Simulation summary

crystal & space group & case & theory & energy relative to the unstrained cell [meV/atom] & mean in-plane stress, positive in tension [GPa] \\
\hline
tetragonal SnPb$_2$Si$_{13}$ & P$\bar{4}$2m & under biaxial strain of +1.2% in the (001) plane & DFT-PBEsol & 2.569 & 1.492 \\